Simulation summary

compound  space group  case  method  volume [Å³/atom]
InGaWO₆  P3̄1c  -1.5% uniaxial deformation along [0001]  DFT (r2SCAN)  11.4
LaCdSbS  R3̄m  -  DFT (r2SCAN)  28.9
Zr₈Au₄Zn₃Hg  Immm  -  DFT (r2SCAN)  19.3
InGaSb2  P4/mmm  +1% uniaxial strain along [110]  DFT (r2SCAN)  26.3